formula, system, theory, remark, result
low-cristobalite SiO2(101) (single-silanol coverage: 4.9 nm⁻²), "band of the Si-O stretch of OH bonded to Si (mixed with the bend of OH bonded to Si; motion of the slab's own bonds; 5 modes per cell) at the reacting site before the step O-H* + RuCp2 → O-Ru(C5H5)* + CpH, computational cell 1.6 nm² in area", rev-vdW-DF2, not checked against measurements, infrared intensity per cell for polarization perpendicular to the surface 320 km/mol
H-passivated Si(111) surface with one H bonded to each top-layer Si, "band of the torsion of CH3 bonded to N (mixed with the Hf-N stretch of N bonded to two C and Hf; torsion of CH3 bonded to C; one mode per cell) at the reacting site after the step Si-H* + Hf(NEtMe)4 → Si-Hf(NEtMe)3* + HNEtMe, computational cell 1.2 nm² in area", GGA-PBEsol, "not checked against measurements; the product may have lower forms; rough, from few k-points", "infrared band strength per cell, summed over the two in-plane axes 6.5 km/mol"
hydroxylated m-HfO2(-111) with 2.3 terminal and 2.3 bridging OH groups per nm², "band of the bend of OH bonded to two Hf (the higher in wavenumber of 2 such; one mode per cell) at the reacting site before the step O-HfCl3* + H2O → O-HfCl2(OH)* + HCl (earlier: HfCl4 binds at O-H and loses Cl as HCl), computational cell 1.3 nm² in area", rev-vdW-DF2, not checked against measurements, infrared intensity per cell for polarization perpendicular to the surface 64 km/mol